When Al<sub>2</sub>PdRhTi<sub>2</sub> (P-6m2, #187) is calculated with DFT (r2SCAN), the real dielectric function ε<sub>1</sub>(633 nm) is -6.5 and the imaginary part of the dielectric function at 633 nm is 23. When Ag<sub>2</sub>Mg<sub>5</sub>Y (Immm, #71) is calculated with DFT (r2SCAN), the real dielectric function ε<sub>1</sub>(633 nm) is -13 and the imaginary part of the dielectric function at 633 nm is 18. We ran DFT (r2SCAN) on SnGa<sub>8</sub>In<sub>6</sub> (R-3, #148) and found that its real dielectric function ε<sub>1</sub>(633 nm) is -31 and its imaginary part of the dielectric function at 633 nm is 26. When GaY<sub>2</sub>LaC (P4/mmm, #123) is calculated with DFT (r2SCAN), the real dielectric function ε<sub>1</sub>(633 nm) is 4.3 and the imaginary part of the dielectric function at 633 nm is 19. We ran DFT (r2SCAN) on Au<sub>4</sub>CuSr<sub>2</sub>Si<sub>3</sub> (P-4m2, #115) and found that its real dielectric function ε<sub>1</sub>(633 nm) is -1.5 and its imaginary part of the dielectric function at 633 nm is 15. We ran DFT (r2SCAN) on ScZrIrCu (F-43m) and found that its real dielectric function ε<sub>1</sub>(633 nm) is -0.84 and its imaginary part of the dielectric function at 633 nm is 11. When Ga<sub>2</sub>Zn<sub>2</sub>Au<sub>3</sub> (C2/m, #12) is calculated with DFT (r2SCAN), the real dielectric function ε<sub>1</sub>(633 nm) is -17 and the imaginary part of the dielectric function at 633 nm is 20. We ran DFT (r2SCAN) on V6ReOs (P4/mmm) and found that its real dielectric function ε<sub>1</sub>(633 nm) is 1.2 and its imaginary part of the dielectric function at 633 nm is 26.